- MgGa10O16 (R3m), (10-11) surface: DFT-r2SCAN (remark: may be polar) surface formation energy 1.36 J/m²
- ordered Mg0.125Zn0.875O (No. 156): r2SCAN's bands fitted to HSE06's (with spin-orbit coupling) HSE06 band gap of the underlying bands, including spin–orbit coupling 2.81 eV
- Sn4RhNi (No. 123): DFT-r2SCAN bulk modulus B 103 GPa
- Zr2Sr3O7 (No. 139): r2SCANh, of the electrons alone, at long wavelengths birefringence magnitude 0.014, index of refraction 1.952
- InCaBr3 (021) surface (No. 63): DFT-r2SCAN surface formation energy 0.15 J/m²
- Hg2SeS (I-42d): r2SCAN+rVV10 calculated density 7.80 g/cm3, energy relative to competing phases 36 meV/atom, cohesive energy (E_coh) 2.01 eV/atom, D(E_F) 0.01 per eV per atom
- ordered Mg0.8Zn0.2Se (No. 82), temperature: 600, bands: hse06, carriers: electrons, doping: 19: strained cells' levels (r2SCAN, without spin-orbit coupling) deformation potential Ξ of the conduction band 3.8 eV
- CsSbO3 (0001) surface (No. 148): r2SCAN+rVV10 surface formation energy 0.14 J/m²
- Ta4C3 (No. 12): Eliashberg theory (on r2SCAN's linear response, with PBEsol's spin-orbit correction) r2SCAN electronic specific heat coefficient γ, including any spin-orbit correction 8.68 mJ/(mol K²), anisotropic Migdal–Eliashberg critical temperature T_c (r²SCAN, SOC-corrected where applicable) 1.6 K, electron-phonon mass enhancement parameter λ 0.48, superconducting critical temperature T_c from the isotropic Eliashberg equations 1.4 K, r2SCAN London penetration depth λ_L in the clean limit, including any SOC correction 58 nm, clean-limit coherence length 319 nm
- Ag6CaGe2 (No. 164), start: r²SCAN: G0W0@r2SCAN G0W0 quasiparticle lifetime of electrons 2 eV above the Fermi level 9.4 fs, G₀W₀ IMFP for 2 eV electrons 5.9 nm, G0W0 quasiparticle lifetime of holes 2 eV below the Fermi level 5.9 fs, G0W0 hole inelastic mean free path at 2 eV 4.0 nm, G₀W₀ IMFP for 5 eV electrons 1.3 nm
- MnCaPF (113) surface (No. 129): DFT-r2SCAN surface formation energy 1.26 J/m²
- ZrNa2S3 (No. 12): perturbation theory (r2SCAN) ε_∞ used in AMSET 5.6
- Ga4CaO7 (No. 15): r2SCAN0 enthalpy of formation -2.36 eV/atom
- tetragonal OsCoSr2O6: DFT-r2SCAN second-highest principal plasma energy divided by the highest 0.36, solar absorptance α_s (flat surface) 72 %, visible light transmittance of a film 10 nm thick 73 %, Q_LSP (−ε′/ε″) at 633 nm 0.00, optical reflectance for 633 nm light 25 %, average interband ε_2 from 800 to 2500 nm 5.6
- BeP2 (beryllium diphosphide) (No. 141), (112) face: r2SCAN+rVV10 surface formation energy 1.14 J/m²
- Al2Nb3 (No. 127): DFT-r2SCAN volume per atom 17.1 Å³ per atom